{"formula": "α-cristobalite SiO₂(101) slab bearing 4.9 single silanols (≡Si-OH) per square nanometer of surface", "case": "band of the skeletal bend at N bonded to two C, Hf and Zn (mixed with the skeletal bend at Hf bonded to three N and O; Zn-N stretch of N bonded to two C, Hf and Zn; one mode per cell) at the reacting site after the step Zn-O-H* + Hf(NMe2)4 → Zn-O-Hf(NMe2)3* + HNMe2 (earlier: ZnMe2 binds at O-H and loses Me as CH4, then H2O replaces the grafted group's Me with OH, releasing CH4), cell area 1.6 nm²", "xc": "r2SCAN+rVV10", "remark": "such values missed their lab check in r2SCAN+rVV10; the product may have lower forms", "harmonic wavenumber [cm-1]": 379, "harmonic wavenumber with D in place of H [cm-1]": 347}